According to GGA-PBEsol, a (100)-oriented surface of polar orthorhombic HfO₂ (space group Pca2₁, orthorhombic) (7.8 Å film) has a theoretical VBM–CBM gap of 4.06 eV. Experiment gives bulk HfO2 (amorphous) a band gap of 5.7 eV (electron energy loss spectroscopy).
According to r2SCAN+D4, a (010)-oriented surface of Li₃Al₂GaO₆ (space group C2/m, monoclinic) (12.8 Å film) has a theoretical VBM–CBM gap of 4.16 eV.
According to WC, the (010) surface of α-PbO2-type GeO2 (space group Pbcn) (10.8 Å film) has a theoretical VBM–CBM gap of 1.12 eV. Experiment gives bulk GeO2 (rutile, P42/mnm) a band gap of 4.68 eV.
According to GGA-PBEsol, Mn₃W (space group Fm-3m, cubic) has a theoretical VBM–CBM gap of 0.00 eV.